{"compound": "non-crystalline InGaZnO4", "system": "O atom (bonded to 2 In and 1 Ga; 3.85 Å from the defect) at interstitial H (charge -1; as a hydroxyl; nearest metals Ga at 2.2 Å, Zn at 2.4 Å, Ga at 2.4 Å, In at 2.9 Å and Ga at 3.0 Å)", "method": "r²SCAN", "remark": "not checked against measurements; a learned potential made the glass; metals trap two of the electrons, and in HSE06 such forms are almost never as stable as charge +1; includes a lasting rearrangement of the glass; without the cell's charged background, about 0.2 eV higher per unit of positive charge; with the core hole its sign may differ", "initial-state O 1s binding-energy shift (relative to its element's mean in the defect-free film) [eV]": 0.18, "initial-state O 1s binding-energy shift (relative to the same atom without the defect) [eV]": 0.18}
{"compound": "a-In–Ga–Zn–O with cation ratio In:Ga:Zn = 2:1:1", "system": "O atom (bonded to 4 In; 2.41 Å from the defect) at an O vacancy holding two H (charge +2; as one H on metal and a hydroxyl; the missing O was bonded to 3 In; nearest metals In at 1.9 Å, In at 2.1 Å, In at 2.3 Å, In at 3.1 Å and Ga at 3.3 Å)", "method": "r²SCAN", "remark": "not checked against measurements; a learned potential made the glass; without the cell's charged background, about 0.2 eV higher per unit of positive charge; with the core hole its sign may differ", "initial-state O 1s binding-energy shift (relative to its element's mean in the defect-free film) [eV]": 0.46, "initial-state O 1s binding-energy shift (relative to the same atom without the defect) [eV]": 0.77}
{"compound": "amorphous In-Ga-Zn oxide (In:Ga:Zn = 5:1:6)", "system": "O atom (bonded to 2 In and 2 Zn; 2.82 Å from the defect) at interstitial H (charge -1; as H on metal; nearest metals Zn at 1.7 Å, Zn at 1.7 Å, Zn at 1.8 Å, In at 2.9 Å and Zn at 3.3 Å)", "method": "r²SCAN", "remark": "not checked against measurements; a learned potential made the glass; usually not the lowest form at this charge; includes a lasting rearrangement of the glass; without the cell's charged background, about 0.2 eV higher per unit of positive charge; with the core hole its sign may differ", "initial-state O 1s binding-energy shift (relative to its element's mean in the defect-free film) [eV]": -0.20, "initial-state O 1s binding-energy shift (relative to the same atom without the defect) [eV]": -0.11}
{"compound": "amorphous Ga-Zn mixed oxide with a molar Ga-to-Zn ratio of 1:5", "system": "O atom (bonded to 4 Zn; 3.44 Å from the defect) at interstitial H (charge +1; as a hydroxyl; nearest metals Zn at 2.6 Å, Zn at 2.7 Å, Zn at 2.8 Å, Zn at 3.0 Å and Zn at 3.0 Å)", "method": "r²SCAN", "remark": "not checked against measurements; a learned potential made the glass; includes a lasting rearrangement of the glass; without the cell's charged background, about 0.2 eV higher per unit of positive charge; with the core hole its sign may differ", "initial-state O 1s binding-energy shift (relative to its element's mean in the defect-free film) [eV]": 0.11, "initial-state O 1s binding-energy shift (relative to the same atom without the defect) [eV]": 0.12}
{"compound": "a-In–Ga–Zn–O with cation ratio In:Ga:Zn = 4:1:1", "system": "O atom (bonded to 2 In and 1 Ga; 2.55 Å from the defect) at an O vacancy holding two H (charge 0; as two H on metals; the missing O was bonded to 3 In and 1 Ga; nearest metals In at 2.2 Å, In at 2.2 Å, In at 2.2 Å, Ga at 2.3 Å and In at 3.1 Å)", "method": "r²SCAN", "remark": "not checked against measurements; a learned potential made the glass; with the core hole its sign may differ", "initial-state O 1s binding-energy shift (relative to its element's mean in the defect-free film) [eV]": -0.21, "initial-state O 1s binding-energy shift (relative to the same atom without the defect) [eV]": -0.14}
{"compound": "non-crystalline Ga2O3", "system": "O atom (bonded to 3 Ga; 1.67 Å from the defect) at an O vacancy (charge +2; the missing O was bonded to 3 Ga; nearest metals Ga at 1.7 Å, Ga at 2.0 Å, Ga at 2.0 Å, Ga at 3.0 Å and Ga at 3.5 Å)", "method": "r²SCAN", "remark": "not checked against measurements; a learned potential made the glass; includes a lasting rearrangement of the glass; without the cell's charged background, about 0.2 eV higher per unit of positive charge; with the core hole its sign may differ", "initial-state O 1s binding-energy shift (relative to its element's mean in the defect-free film) [eV]": -0.25, "initial-state O 1s binding-energy shift (relative to the same atom without the defect) [eV]": 0.27}
{"compound": "a-In–Ga–Zn–O with cation ratio In:Ga:Zn = 1:2:1", "system": "O atom (bonded to 2 In and 1 Ga; 2.65 Å from the defect) at an O vacancy holding one H (charge +1; as H on metal; the missing O was bonded to 3 Ga; nearest metals Ga at 1.9 Å, Ga at 2.3 Å, Ga at 2.3 Å, Zn at 2.5 Å and Ga at 3.4 Å)", "method": "r²SCAN", "remark": "not checked against measurements; a learned potential made the glass; without the cell's charged background, about 0.2 eV higher per unit of positive charge; with the core hole its sign may differ", "initial-state O 1s binding-energy shift (relative to its element's mean in the defect-free film) [eV]": -0.07, "initial-state O 1s binding-energy shift (relative to the same atom without the defect) [eV]": 0.18}
{"compound": "a-In–Ga–Zn–O with cation ratio In:Ga:Zn = 3:1:1", "system": "O atom (neighbours In at 2.04 Å (which has 5 O), In at 2.08 Å (5 O), In at 2.11 Å (5 O); 2.85 Å from the defect) at an O vacancy holding one H (charge -1; as H on metal; the missing O was bonded to 2 In and 1 Zn; nearest metals In at 1.6 Å, In at 2.1 Å, In at 2.2 Å, Zn at 2.6 Å and Zn at 3.1 Å)", "method": "r²SCAN", "remark": "not checked against measurements; a learned potential made the glass; it may ionize in a larger cell; metals trap two of the electrons, and in HSE06 such forms are almost never as stable as charge +1; without the cell's charged background, about 0.2 eV higher per unit of positive charge; with the core hole its sign may differ", "initial-state O 1s binding-energy shift (relative to its element's mean in the defect-free film) [eV]": -0.15, "initial-state O 1s binding-energy shift (relative to the same atom without the defect) [eV]": -0.35}
{"compound": "a-In–Ga–Zn–O with cation ratio In:Ga:Zn = 4:2:3", "system": "O atom (of a hydroxyl; neighbours Zn at 2.02 Å (which has 4 O), In at 2.21 Å (6 O), Zn at 2.26 Å (5 O); H at 0.970 Å; 0.97 Å from the defect) at interstitial H (charge +1; as a hydroxyl; nearest metals Zn at 2.5 Å, Zn at 2.7 Å, Zn at 2.8 Å, In at 2.9 Å and Ga at 3.6 Å)", "method": "r²SCAN", "remark": "not checked against measurements; a learned potential made the glass; without the cell's charged background, about 0.2 eV higher per unit of positive charge; with the core hole its sign may differ", "initial-state O 1s binding-energy shift (relative to its element's mean in the defect-free film) [eV]": 0.91, "initial-state O 1s binding-energy shift (relative to the same atom without the defect) [eV]": 1.19}
{"compound": "amorphous In-Ga mixed oxide with a molar In-to-Ga ratio of 2:1", "system": "O atom (bonded to 2 In and 1 Ga; 3.00 Å from the defect) at an O vacancy (charge +2; the missing O was bonded to 3 In and 1 Ga; nearest metals In at 2.1 Å, Ga at 2.1 Å, In at 2.4 Å, In at 2.7 Å and Ga at 3.1 Å)", "method": "r²SCAN", "remark": "not checked against measurements; a learned potential made the glass; without the cell's charged background, about 0.2 eV higher per unit of positive charge; with the core hole its sign may differ", "initial-state O 1s binding-energy shift (relative to its element's mean in the defect-free film) [eV]": 0.13, "initial-state O 1s binding-energy shift (relative to the same atom without the defect) [eV]": 0.07}
{"compound": "amorphous In-Ga-Zn oxide (In:Ga:Zn = 5:1:3)", "system": "O atom (bonded to 2 In, 1 Ga and 1 Zn; 2.91 Å from the defect) at an O vacancy holding two H (charge +2; as one H on metal and a hydroxyl; the missing O was bonded to 2 In and 1 Zn; nearest metals In at 2.0 Å, In at 2.1 Å, Zn at 2.3 Å, In at 3.2 Å and Zn at 3.3 Å)", "method": "r²SCAN", "remark": "not checked against measurements; a learned potential made the glass; without the cell's charged background, about 0.2 eV higher per unit of positive charge; with the core hole its sign may differ", "initial-state O 1s binding-energy shift (relative to its element's mean in the defect-free film) [eV]": 0.15, "initial-state O 1s binding-energy shift (relative to the same atom without the defect) [eV]": 0.12}
{"compound": "a-In–Ga–Zn–O with cation ratio In:Ga:Zn = 2:1:3", "system": "O atom (bonded to 2 In and 2 Zn; to 3 In and 2 Zn without the defect; 3.16 Å from the defect) at an O vacancy holding one H (charge -1; as H on metal; the missing O was bonded to 1 In and 2 Zn; nearest metals Zn at 1.9 Å, Zn at 2.2 Å, In at 2.4 Å, In at 2.8 Å and Zn at 3.1 Å)", "method": "r²SCAN", "remark": "not checked against measurements; a learned potential made the glass; it may ionize in a larger cell; metals trap two of the electrons, and in HSE06 such forms are almost never as stable as charge +1; without the cell's charged background, about 0.2 eV higher per unit of positive charge; with the core hole its sign may differ", "initial-state O 1s binding-energy shift (relative to its element's mean in the defect-free film) [eV]": -0.06, "initial-state O 1s binding-energy shift (relative to the same atom without the defect) [eV]": -0.44}
{"compound": "amorphous Ga-Zn mixed oxide with a molar Ga-to-Zn ratio of 5:1", "system": "O atom (bonded to 3 Ga; 3.75 Å from the defect) at interstitial H (charge +1; as a hydroxyl; nearest metals Ga at 2.5 Å, Zn at 2.6 Å, Ga at 2.8 Å, Ga at 3.4 Å and Zn at 3.5 Å)", "method": "r²SCAN", "remark": "not checked against measurements; a learned potential made the glass; includes a lasting rearrangement of the glass; without the cell's charged background, about 0.2 eV higher per unit of positive charge; with the core hole its sign may differ", "initial-state O 1s binding-energy shift (relative to its element's mean in the defect-free film) [eV]": -0.02, "initial-state O 1s binding-energy shift (relative to the same atom without the defect) [eV]": 0.05}
{"compound": "amorphous In-Zn mixed oxide with a molar In-to-Zn ratio of 1:3", "system": "O atom (bonded to 2 In and 2 Zn; 2.85 Å from the defect) at interstitial H (charge -1; as H on metal; nearest metals Zn at 1.6 Å, Zn at 1.9 Å, In at 2.9 Å, Zn at 3.0 Å and Zn at 3.0 Å)", "method": "r²SCAN", "remark": "not checked against measurements; a learned potential made the glass; usually not the lowest form at this charge; without the cell's charged background, about 0.2 eV higher per unit of positive charge; with the core hole its sign may differ", "initial-state O 1s binding-energy shift (relative to its element's mean in the defect-free film) [eV]": 0.28, "initial-state O 1s binding-energy shift (relative to the same atom without the defect) [eV]": 0.14}
{"compound": "a-In–Ga–Zn–O with cation ratio In:Ga:Zn = 1:1:4", "system": "O atom (bonded to 1 Ga and 2 Zn; 2.89 Å from the defect) at interstitial H (charge +1; as a hydroxyl; nearest metals Ga at 2.5 Å, Zn at 2.5 Å, Zn at 2.6 Å, Zn at 2.7 Å and In at 2.8 Å)", "method": "r²SCAN", "remark": "not checked against measurements; a learned potential made the glass; without the cell's charged background, about 0.2 eV higher per unit of positive charge; with the core hole its sign may differ", "initial-state O 1s binding-energy shift (relative to its element's mean in the defect-free film) [eV]": -0.46, "initial-state O 1s binding-energy shift (relative to the same atom without the defect) [eV]": -0.12}
{"compound": "amorphous Ga-Zn mixed oxide with a molar Ga-to-Zn ratio of 1:1", "system": "O atom (bonded to 1 Ga and 2 Zn; 2.88 Å from the defect) at an O vacancy holding one H (charge +1; as H on metal; the missing O was bonded to 2 Ga and 2 Zn; nearest metals Zn at 1.8 Å, Zn at 2.0 Å, Ga at 2.5 Å, Zn at 3.0 Å and Ga at 3.0 Å)", "method": "r²SCAN", "remark": "not checked against measurements; a learned potential made the glass; without the cell's charged background, about 0.2 eV higher per unit of positive charge; with the core hole its sign may differ", "initial-state O 1s binding-energy shift (relative to its element's mean in the defect-free film) [eV]": -0.48, "initial-state O 1s binding-energy shift (relative to the same atom without the defect) [eV]": -0.01}
{"compound": "a-In–Ga–Zn–O with cation ratio In:Ga:Zn = 10:1:1", "system": "O atom (bonded to 3 In and 1 Zn; 3.92 Å from the defect) at an O vacancy holding one H (charge +1; as H on metal; the missing O was bonded to 4 In; nearest metals In at 2.2 Å, In at 2.2 Å, In at 2.5 Å, In at 3.1 Å and Zn at 3.4 Å)", "method": "r²SCAN", "remark": "not checked against measurements; a learned potential made the glass; without the cell's charged background, about 0.2 eV higher per unit of positive charge; with the core hole its sign may differ", "initial-state O 1s binding-energy shift (relative to its element's mean in the defect-free film) [eV]": 0.43, "initial-state O 1s binding-energy shift (relative to the same atom without the defect) [eV]": 0.08}
{"compound": "a-In–Ga–Zn–O with cation ratio In:Ga:Zn = 3:1:2", "system": "O atom (bonded to 3 In; 3.76 Å from the defect) at interstitial H (charge -1; as a hydroxyl; nearest metals Ga at 2.4 Å, In at 2.6 Å, In at 2.7 Å, Zn at 3.3 Å and In at 3.6 Å)", "method": "r²SCAN", "remark": "not checked against measurements; a learned potential made the glass; it may ionize in a larger cell; metals trap two of the electrons, and in HSE06 such forms are almost never as stable as charge +1; without the cell's charged background, about 0.2 eV higher per unit of positive charge; with the core hole its sign may differ", "initial-state O 1s binding-energy shift (relative to its element's mean in the defect-free film) [eV]": -0.65, "initial-state O 1s binding-energy shift (relative to the same atom without the defect) [eV]": -0.19}
{"compound": "amorphous In-Zn mixed oxide with a molar In-to-Zn ratio of 1:2", "system": "O atom (neighbours Zn at 1.96 Å (which has 4 O), Zn at 1.99 Å (4 O), In at 2.20 Å (5 O), In at 2.26 Å (6 O)), non-defective cell, melt-quench realization 2", "method": "r²SCAN", "remark": "not checked against measurements; a learned potential made the glass", "initial-state O 1s binding-energy shift (relative to its element's mean in the defect-free film) [eV]": 0.25}
{"compound": "non-crystalline In2O3", "system": "O atom (bonded to 4 In; 3.25 Å from the defect) at an O vacancy holding one H (charge +1; as H on metal; the missing O was bonded to 3 In; nearest metals In at 2.3 Å, In at 2.7 Å, In at 2.8 Å, In at 2.8 Å and In at 3.6 Å)", "method": "r²SCAN", "remark": "not checked against measurements; a learned potential made the glass; without the cell's charged background, about 0.2 eV higher per unit of positive charge; with the core hole its sign may differ", "initial-state O 1s binding-energy shift (relative to its element's mean in the defect-free film) [eV]": -0.12, "initial-state O 1s binding-energy shift (relative to the same atom without the defect) [eV]": 0.12}
{"compound": "amorphous In-Zn oxide (In:Zn = 2:1)", "system": "O atom (bonded to 1 In and 3 Zn; 2.84 Å from the defect) at an O vacancy holding two H (charge +2; as one H on metal and a hydroxyl; the missing O was bonded to 2 In and 2 Zn; nearest metals In at 2.0 Å, Zn at 2.1 Å, In at 2.7 Å, Zn at 3.3 Å and Zn at 3.4 Å)", "method": "r²SCAN", "remark": "not checked against measurements; a learned potential made the glass; without the cell's charged background, about 0.2 eV higher per unit of positive charge; with the core hole its sign may differ", "initial-state O 1s binding-energy shift (relative to its element's mean in the defect-free film) [eV]": -0.30, "initial-state O 1s binding-energy shift (relative to the same atom without the defect) [eV]": -0.32}
{"compound": "amorphous In-Zn mixed oxide with a molar In-to-Zn ratio of 1:1", "system": "O atom (bonded to 4 In; 3.62 Å from the defect) at interstitial H (charge -1; as a hydroxyl; nearest metals Zn at 2.0 Å, In at 2.4 Å, In at 2.7 Å, In at 2.7 Å and In at 3.0 Å)", "method": "r²SCAN", "remark": "not checked against measurements; a learned potential made the glass; metals trap two of the electrons, and in HSE06 such forms are almost never as stable as charge +1; without the cell's charged background, about 0.2 eV higher per unit of positive charge; with the core hole its sign may differ", "initial-state O 1s binding-energy shift (relative to its element's mean in the defect-free film) [eV]": 0.00, "initial-state O 1s binding-energy shift (relative to the same atom without the defect) [eV]": -0.58}
{"compound": "a-In–Ga–Zn–O with cation ratio In:Ga:Zn = 1:1:2", "system": "O atom (bonded to 1 In, 1 Ga and 2 Zn; 2.61 Å from the defect) at an O vacancy holding one H (charge -1; as H on metal; the missing O was bonded to 1 In, 1 Ga and 2 Zn; nearest metals Zn at 2.1 Å, In at 2.3 Å, Zn at 2.3 Å, Ga at 2.5 Å and Ga at 3.4 Å)", "method": "r²SCAN", "remark": "not checked against measurements; a learned potential made the glass; metals trap two of the electrons, and in HSE06 such forms are almost never as stable as charge +1; includes a lasting rearrangement of the glass; without the cell's charged background, about 0.2 eV higher per unit of positive charge; with the core hole its sign may differ", "initial-state O 1s binding-energy shift (relative to its element's mean in the defect-free film) [eV]": -0.01, "initial-state O 1s binding-energy shift (relative to the same atom without the defect) [eV]": -0.80}
{"compound": "amorphous In-Ga mixed oxide with a molar In-to-Ga ratio of 3:1", "system": "O atom (bonded to 2 In and 1 Ga; 2.40 Å from the defect) at interstitial H (charge -1; as H on metal; nearest metals In at 1.8 Å, In at 2.0 Å, Ga at 2.8 Å, In at 3.0 Å and Ga at 3.1 Å)", "method": "r²SCAN", "remark": "not checked against measurements; a learned potential made the glass; usually not the lowest form at this charge; without the cell's charged background, about 0.2 eV higher per unit of positive charge; with the core hole its sign may differ", "initial-state O 1s binding-energy shift (relative to its element's mean in the defect-free film) [eV]": -0.29, "initial-state O 1s binding-energy shift (relative to the same atom without the defect) [eV]": -0.36}